Simulation summary

| crystal | space group | case | theory | result |
|---|---|---|---|---|
| Ag2LaNi3 | Cmmm | on the lattice of LaNi3Cu2 | LDA | density of states within about 0.2 eV of the Fermi level 0.539 states/eV per atom |
| ZrAu | Cmcm | on the lattice of ZrRh | vdW-DF2 | density of states within about 0.2 eV of the Fermi level 1.085 states/eV per atom; mean Fermi velocity 2.572 10⁵ m/s |
| Ga3IrLa | I4mm | - | HSE06 | density of states within about 0.2 eV of the Fermi level 0.490 states/eV per atom; shear modulus (Hill average) 31.44 GPa; Young's modulus (Hill average) 84.71 GPa; elastic constant C11 127.6 GPa; elastic constant C12 55.81 GPa; elastic constant C13 83.20 GPa |
| AgGe2La2Zn | P-6m2 | - | HSE06 | density of states within about 0.2 eV of the Fermi level 0.649 states/eV per atom |
| S2Se2Sn3Te2 | P3m1 | - | rVV10 | density of states within about 0.2 eV of the Fermi level 0.356 states/eV per atom; shear modulus (Hill average) 11.38 GPa; Young's modulus (Hill average) 30.46 GPa; elastic constant C11 65.67 GPa; elastic constant C12 29.39 GPa; elastic constant C13 20.65 GPa |
| IrTa | Cmcm | - | WC | density of states within about 0.2 eV of the Fermi level 0.599 states/eV per atom; mean Fermi velocity 4.014 10⁵ m/s |
| As2Mg2Y | P-3m1 | - | r²SCAN | density of states within about 0.2 eV of the Fermi level 0.315 states/eV per atom; shear modulus (Hill average) 42.68 GPa; Young's modulus (Hill average) 106.6 GPa; elastic constant C11 120.0 GPa; elastic constant C12 48.66 GPa; elastic constant C13 45.30 GPa |
| CuRhSi2Ti | I-4m2 | on the lattice of ZrRhCuSi2 | BEEF-vdW | density of states within about 0.2 eV of the Fermi level 0.598 states/eV per atom |